DFT results

Crystal & Space group & Case & Functional & Remark & Net spin moment of the cell [μB] & Largest spin moment on one atom [μB] \\
\hline
Ba2ZrTiO6 & Fm-3m & neutral Zr vacancy, 40-atom cell & DFT (PBE) & doubtful: the moment doesn't fit the electron count, so bands are partly filled on this k-mesh & 3.333 & 0.320 \\
orthorhombic Pb$_{2}$FeNbO$_{6}$ & Pmm2 & N dopant on an O site (N$_{\mathrm{O}}$) (next to 2 Nb), x_N = 16.7% & DFT (r2SCAN) & not the ground state; doubtful: the moment doesn't fit the electron count, so bands are partly filled on this k-mesh & 4.122 & 3.441 \\
2H-CuAlO2 & P63/mmc & neutral Al vacancy, under -2.4% of biaxial strain in the (0001) plane, 32-atom cell & DFT (PBE) & - & 3 & 0.244 \\
cubic ordered BaHf$_{0.5}$Zr$_{0.5}$O$_{3}$ & Fm$\bar{3}$m & vanadium dopant on a Zr site, x_V = 25% & DFT (PBEsol) & - & 1 & 1.040 \\
perovskite KMgF3 & Pm-3m & Cu substituting for Mg, 12.5% Cu & DFT (r2SCAN) & - & 1 & 0.796 \\
trigonal HfSnO$_{4}$ & P$\bar{3}$m1 & P dopant on an O site (P$_{\mathrm{O}}$) (next to 3 Sn), 1/16 substitution & DFT (PBEsol) & - & 1 & 0.507 \\
beta-H$_{2}$NiO$_{2}$ & - & neutral vacancy on the H sublattice (V$_{\mathrm{H}}$), biaxially strained by +0.75% in the (0001) plane, cell of 45 atoms & DFT (PBEsol) & - & 17 & 1.566 \\
tetragonal KMgScN$_{2}$ & P$\bar{4}$m2 & neutral vacancy on the Mg sublattice (V$_{\mathrm{Mg}}$), 40-site supercell & r2SCAN+D3(BJ) & - & 2 & 0.294 \\
hexagonal BN & P$\bar{6}$m2 & neutral interstitial H atom (H$_{\mathrm{i}}$), 36-site supercell & DFT (LDA) & doubtful & 0.089 & 0.017 \\
In3GaAlAs5 & Cm & neutral In-on-As antisite (next to 3 Al and 1 In), 30-atom cell & DFT (LDA) & doubtful & 0.220 & 0.073 \\
monoclinic HfSi$_{3}$O$_{8}$ & C2/m & N dopant on an O site (N$_{\mathrm{O}}$) (site 1 of 3), x_N = 12.5% & vdW-DF & - & 1 & 0.846 \\
rhombohedral ordered In$_{0.5}$AlGa$_{0.5}$O$_{3}$ & R3 & Mg dopant on an In site (Mg$_{\mathrm{In}}$), 1/4 substitution & DFT (PBE) & doubtful: the moment doesn't fit the electron count, so bands are partly filled on this k-mesh & 0.552 & 0.041 \\